DFT results

## Ga7AlAs8 (space group F-43m), Pt dopant on an Al site (Pt_Al), chemically ordered alloy
HSE06 results
distance between Pt and its nearest neighbor As in the +1 charge state: 2.41 angstrom
off-centre displacement of the Pt atom at charge +1: 0.12 angstrom
distance between Pt and its nearest neighbor As in the 0 charge state: 2.40 angstrom
off-centre displacement of the Pt atom at charge 0: 0.10 angstrom
distance between Pt and its nearest neighbor As in the -1 charge state: 2.42 angstrom
off-centre displacement of the Pt atom at charge -1: 0.11 angstrom